- amorphous SiO2 with 2.1 OSiMe3 and 2.1 OH per nm², band of the symmetric C-H stretch of CH3 bonded to Si (9 modes per cell), 1.5 nm² cell: PBEsol (remark: one small patch, and a learned potential made the glass) average length of the stretching bonds 1.104 Å
- clean Si(111)-2×2 with adatoms, band of the antisymmetric Si-H stretch of SiH3 bonded to Si (2 modes per cell) at the reacting site after the step SiH4(g) → SiH3* + H* (at an adatom and the nearest rest atom (bare Si and bare Si)), 1.5 nm² cell: PBEsol (remark: the product may have lower forms) average length of the stretching bonds 1.501 Å